| Formula | Space group | Method | Crystal density [g/cm3] | Formation energy with respect to competing phases [meV atom⁻¹] | Cohesive energy of the solid [eV per atom] |
|---|---|---|---|---|---|
| monoclinic K$_3$BCl$_6$ | #12 | r2SCAN+rVV10 | 1.96 | 47 | 3.51 |